Compound; Space group; System; Theory; Remark; Result
Ba2RuN2; I4/mmm; -; r2SCAN; -; volume 22.7 Å³/atom
Zn3Ru; P63/mmc; -; SOGGA; -; E_f -0.10 eV/atom
HfZrMoCu; F-43m; on the lattice of HfZrMoIr; r2SCAN; -; intrinsic resistivity at 300 K 18.9 μΩ·cm
FePd2Cu; P4/mmm; +1.5% uniaxial strain along [001], other dimensions held; HSE06; doubtful: the cells may be in different spin or electronic states, so their differences needn't come from the stated change; frequency of the lowest Γ-point optical mode (negative values denote imaginary frequencies) -138.2 cm^-1
PtPdAgSi; P4mm; -; HSE06; -; calculated VBM–CBM gap 0.00 eV
Ca2In3GaTe8; Pm; -; r2SCAN; without LO-TO splitting; highest phonon wavenumber at q = 0 (without LO–TO splitting) 216 cm^-1
3R-molybdenum(IV) sulfide; R3m; -; PBEsol+DMFT; -; "largest lasting magnetic moment of any d shell in the paramagnetic regime 0.028 Bohr magnetons; max. instantaneous d moment 1.724 Bohr magnetons"
CuAgHgSnSe2Te2; C2; +1.6% biaxial strain in the (010) plane; PBEsol; -; frequency of the lowest Γ-point optical mode (negative values denote imaginary frequencies) 23.81 cm^-1
TaPt3; P4/mmm; -; optB88-vdW; -; E_f -0.47 eV/atom
AgLaTiO4; P4/nmm; -; r2SCAN; -; calculated VBM–CBM gap 1.35 eV
KYTe2; R3m; -; PBEsol; -; "frequency of the lowest Γ-point optical mode (negative values denote imaginary frequencies) 85.88 cm^-1; average ε_∞ 6.916; average lattice thermal conductivity at 300 K 2.522 W/(m K); κ_L (⊥ c, 300 K) 3.046 W/(m K); κ_L,c(300 K) 1.473 W/(m K); orientation-averaged phonon thermal conductivity at 300 K for isotopically pure material 2.555 W/(m K)"
Sr3SeTe2; P-3m1; -; r2SCAN; -; "C13 25.72 GPa; C33 62.01 GPa; C44 31.51 GPa; Hill-averaged Poisson ratio 0.234; aggregate compressional wave velocity V_P 3.884 km/s; transverse elastic wave velocity in the polycrystal 2.289 km/s"